1. Sc<sub>2</sub>PTe<sub>2</sub>, 2D form: PBEsol electronic density of states near the Fermi level (within about 0.4 eV) 0.509 states/eV per atom
2. Ba<sub>2</sub>MgAl<sub>3</sub>Ge<sub>4</sub> (P-4m2, No. 115), neutral Ge vacancy (V<sub>Ge</sub>) (site 3 of 3), 30-site supercell: BLYP electronic density of states near the Fermi level (within about 0.4 eV) 0.326 states/eV per atom
3. Sc<sub>4</sub>AsBi<sub>3</sub> (Cmmm, No. 65): BLYP electronic density of states near the Fermi level (within about 0.4 eV) 0.242 states/eV per atom
4. Mn<sub>5</sub>B<sub>2</sub>Ge (Fmmm, No. 69): PBEsol electronic density of states near the Fermi level (within about 0.4 eV) 0.863 states/eV per atom, spin polarization ratio near the Fermi energy 17.68 %, maximum spin magnetic moment on a single atom 1.588 μB
5. NbIr (P4/mmm, No. 123), Sb dopant on an Ir site (Sb<sub>Ir</sub>), 1 of 16 replaced: LDA electronic density of states near the Fermi level (within about 0.4 eV) 0.751 states/eV per atom
6. AuCuIn<sub>4</sub> (P4/mmm, No. 123), neutral antisite Au on the Cu sublattice (Au<sub>Cu</sub>), 24-site supercell: LDA electronic density of states near the Fermi level (within about 0.4 eV) 0.315 states/eV per atom
7. Ca2MgCu4Ga3 (C222), Li substituting for Cu (site 2 of 3), 1 in 12: r2SCAN+SOC electronic density of states near the Fermi level (within about 0.4 eV) 0.448 states/eV per atom
8. PdNi<sub>2</sub>B (Cmcm, No. 63): r2SCAN+SOC electronic density of states near the Fermi level (within about 0.4 eV) 0.686 states/eV per atom
9. CaYZn<sub>10</sub> (Pmmm, No. 47), neutral Ca self-interstitial (Ca<sub>i</sub>), 24-site supercell: vdW-DF3-opt1 electronic density of states near the Fermi level (within about 0.4 eV) 0.289 states/eV per atom
10. Y2CoPtC (P4/mmm), Cu substituting for Co, 1 in 6: PBEsol electronic density of states near the Fermi level (within about 0.4 eV) 0.490 states/eV per atom
11. Ti<sub>7</sub>VSi<sub>8</sub> (Pmmm, No. 47): AM05 electronic density of states near the Fermi level (within about 0.4 eV) 0.642 states/eV per atom
12. CoNiAl (I41md): SCAN electronic density of states near the Fermi level (within about 0.4 eV) 0.518 states/eV per atom, spin polarization ratio near the Fermi energy -13.51 %, maximum spin magnetic moment on a single atom 1.694 μB
13. CaAu4Al8Si (P4mm), neutral Au vacancy (site 1 of 4), 28-atom cell: r2SCAN+rVV10 electronic density of states near the Fermi level (within about 0.4 eV) 0.285 states/eV per atom
14. W<sub>2</sub>B (I4/mcm, No. 140), Hf dopant on a W site (Hf<sub>W</sub>), 1 of 16 replaced: r²SCAN electronic density of states near the Fermi level (within about 0.4 eV) 0.472 states/eV per atom
15. WPt6Ag (P4/mmm), neutral Pt vacancy (next to 8 Pt and 4 W), 32-atom cell: r²SCAN electronic density of states near the Fermi level (within about 0.4 eV) 0.643 states/eV per atom
16. Y<sub>2</sub>IrNi (P4/mmm, No. 123): HSE06 electronic density of states near the Fermi level (within about 0.4 eV) 0.409 states/eV per atom
17. WPtAl (I-4m2, No. 119), Cd dopant on an Al site (Cd<sub>Al</sub>) (next to 6 Pt and 6 W), 1 of 8 replaced: HSE06 electronic density of states near the Fermi level (within about 0.4 eV) 0.363 states/eV per atom
18. Hf<sub>2</sub>InC MAX phase: PBEsol electronic density of states near the Fermi level (within about 0.4 eV) 0.262 states/eV per atom
19. Sc2Al (P63/mmc): r²SCAN electronic density of states near the Fermi level (within about 0.4 eV) 1.038 states/eV per atom
20. ZrSnS<sub>2</sub>Te<sub>2</sub> (P-3m1, No. 164), neutral Te vacancy (V<sub>Te</sub>), 24-site supercell: rev-vdW-DF2 electronic density of states near the Fermi level (within about 0.4 eV) 0.438 states/eV per atom
21. La<sub>2</sub>AgSi<sub>2</sub> (P4/mbm, No. 127): BEEF-vdW electronic density of states near the Fermi level (within about 0.4 eV) 0.605 states/eV per atom
22. Zr<sub>3</sub>TaC<sub>2</sub>N<sub>2</sub> (R-3m, No. 166): PBEsol electronic density of states near the Fermi level (within about 0.4 eV) 0.296 states/eV per atom
23. Zr<sub>5</sub>AlSn<sub>3</sub> (P6<sub>3</sub>/mcm, No. 193), B dopant on an Al site (B<sub>Al</sub>), 1 of 4 replaced: LDA electronic density of states near the Fermi level (within about 0.4 eV) 0.675 states/eV per atom
24. Y3PSb2 (Fmmm): PBEsol electronic density of states near the Fermi level (within about 0.4 eV) 0.144 states/eV per atom, G<sub>Hill</sub> 42.62 GPa, modulus of elasticity (Hill average) 106.7 GPa, Poisson's ratio (Hill) 0.252, polycrystalline longitudinal sound velocity 4.759 km s⁻¹, transverse sound velocity v<sub>t</sub> of the polycrystalline aggregate 2.740 km s⁻¹